First-principles data

Task: estimate the transition-state theory on HSE06-D3(BJ)//r2SCAN+rVV10 result for HfCl4 adsorbed on a full inhibitor layer of butanethiol (bound by BuSH + OH* → C4H9S* + H2O; 5.5 per nm²), less one molecule per cell, on hydroxylated wurtzite ZnO(0001), with 5.6 bridging OH per nm² (1.44 nm² cell) (remark: not checked against measurements; the polar slab has an unscreened field; with estimated vibrations).
Answer: Arrhenius E_des for intact molecular desorption at 250 °C 0.96 eV, log10 k_des (k_des in s⁻¹) for desorption of the intact molecule at 150 °C 6.5, log10 k_des (k_des in s⁻¹) for desorption of the intact molecule at 250 °C 8.7 and log10 k_des (k_des in s⁻¹) for desorption of the intact molecule at 350 °C 10.2

Q: What does transition-state theory on r2SCAN+rVV10 give for pentakis(dimethylamido)tantalum adsorbed on clean distorted cubic-phase TaN(100) (in-plane cell area 1.54 nm²) (remark: not checked against measurements; the adsorbed molecule has a nearly broken bond; the ideal slab's distortion is peculiar to this cell)?
A: The Arrhenius E_des for intact molecular desorption at 250 °C is 2.79 eV, the log10(ν_des / s⁻¹) for desorption of the intact molecule at 250 °C is 22.3, the log10 k_des (k_des in s⁻¹) for desorption of the intact molecule at 150 °C is -10.9, the log10 k_des (k_des in s⁻¹) for desorption of the intact molecule at 250 °C is -4.6, the log10 k_des (k_des in s⁻¹) for desorption of the intact molecule at 350 °C is -0.3 and the log10 k_des (k_des in s⁻¹) for desorption of the intact molecule at 450 °C is 2.8.

Task: estimate the transition-state theory on r2SCAN+rVV10 result for bis(ethylcyclopentadienyl)ruthenium adsorbed on a full inhibitor layer of (dimethylamino)trimethylsilane (bound by SiMe3(NMe2) → SiC5H14N* + ½ H2; 2.2 per nm²) on clean (10-10) facet of Ru (in-plane cell area 0.92 nm²) (remark: not checked against measurements; its electronic state is in doubt; r2SCAN+rVV10's magnetism here may be an artefact; with estimated vibrations).
Answer: Arrhenius E_des for intact molecular desorption at 250 °C 0.98 eV, log10(ν_des / s⁻¹) for desorption of the intact molecule at 250 °C 18.2, log10 k_des (k_des in s⁻¹) for desorption of the intact molecule at 150 °C 6.5, log10 k_des (k_des in s⁻¹) for desorption of the intact molecule at 250 °C 8.8 and log10 k_des (k_des in s⁻¹) for desorption of the intact molecule at 350 °C 10.3

Task: estimate the transition-state theory on optB88-vdW//r2SCAN+rVV10 result for MoO2Cl2 adsorbed on a full inhibitor layer of acetic acid (bound by AcOH + OH* → C2H3O2* + H2O; 4.1 per nm²) on amorphous MoO3 with an OH density of 4.1 nm⁻², as a model of native Mo oxide (in-plane cell area 1.46 nm²) (remark: not checked against measurements; a structure isn't fully relaxed; one patch of a glass that a learned potential made; the reference layer relaxed to a lower form; with estimated vibrations).
Answer: Arrhenius E_des for intact molecular desorption at 400 °C 0.77 eV, log10 k_des (k_des in s⁻¹) for desorption of the intact molecule at 250 °C 10.7 and log10 k_des (k_des in s⁻¹) for desorption of the intact molecule at 400 °C 12.3

Task: estimate the transition-state theory on ωB97M-V//r2SCAN+rVV10 result for tris(methylcyclopentadienyl)yttrium adsorbed on a full inhibitor layer of (dimethylamino)trimethylsilane (bound by SiMe3(NMe2) + H* → SiC3H9* + C2H7N; 2.8 per nm²), less one molecule per cell, on amorphous SiO2 with 4.1 OH per 100 Å² of surface (in-plane cell area 1.45 nm²) (remark: not checked against measurements; one patch of a glass that a learned potential made; the slab has a lower form; with estimated vibrations).
Answer: Arrhenius E_des for intact molecular desorption at 250 °C 0.97 eV, log10 k_des (k_des in s⁻¹) for desorption of the intact molecule at 150 °C 6.7, log10 k_des (k_des in s⁻¹) for desorption of the intact molecule at 250 °C 8.9 and log10 k_des (k_des in s⁻¹) for desorption of the intact molecule at 350 °C 10.4

Task: estimate the transition-state theory on optB88-vdW//r2SCAN+rVV10 result for MoO2Cl2 adsorbed on a full inhibitor layer of butanethiol (bound by BuSH → C4H9S* + ½ H2; 5.9 per nm²), less one molecule per cell, on bare Mo(110) (1.54 nm² cell) (remark: not checked against measurements; it binds more strongly between the inhibitors; the adsorbed precursor is ionized, so this holds only at about one per cell; with estimated vibrations).
Answer: Arrhenius E_des for intact molecular desorption at 400 °C 0.78 eV, log10 k_des (k_des in s⁻¹) for desorption of the intact molecule at 250 °C 8.9, log10 k_des (k_des in s⁻¹) for desorption of the intact molecule at 400 °C 10.6 and log10 k_des (k_des in s⁻¹) for desorption of the intact molecule at 550 °C 11.6

Q: What does transition-state theory on r2SCAN+rVV10 give for MoCl5 adsorbed on a full inhibitor layer of aniline (bound by aniline + OH* → C6H6N* + H2O; 3.8 per nm²) on amorphous RuO2 film on Ru(0001) bearing 3.8 OH/nm² (model of the native oxide on Ru) (in-plane cell area 1.57 nm²) (remark: not checked against measurements; one patch of a glass that a learned potential made; the adsorbed precursor is ionized, so this holds only at about one per cell; with estimated vibrations)?
A: The Arrhenius E_des for intact molecular desorption at 400 °C is 0.98 eV, the log10(ν_des / s⁻¹) for desorption of the intact molecule at 400 °C is 16.8, the log10 k_des (k_des in s⁻¹) for desorption of the intact molecule at 250 °C is 7.4, the log10 k_des (k_des in s⁻¹) for desorption of the intact molecule at 400 °C is 9.5 and the log10 k_des (k_des in s⁻¹) for desorption of the intact molecule at 550 °C is 10.8.

Task: estimate the transition-state theory on r2SCAN+rVV10 result for WF6 adsorbed on a full inhibitor layer of acetic acid (bound by AcOH → C2H3O2* + ½ H2; 7.4 per nm²), less one molecule per cell, on clean (110) facet of W (in-plane cell area 1.48 nm²) (remark: not checked against measurements; the adsorbed precursor is ionized, so this holds only at about one per cell; with estimated vibrations).
Answer: Arrhenius E_des for intact molecular desorption at 400 °C 0.97 eV, log10(ν_des / s⁻¹) for desorption of the intact molecule at 400 °C 15.5, log10 k_des (k_des in s⁻¹) for desorption of the intact molecule at 250 °C 6.1, log10 k_des (k_des in s⁻¹) for desorption of the intact molecule at 400 °C 8.2 and log10 k_des (k_des in s⁻¹) for desorption of the intact molecule at 550 °C 9.5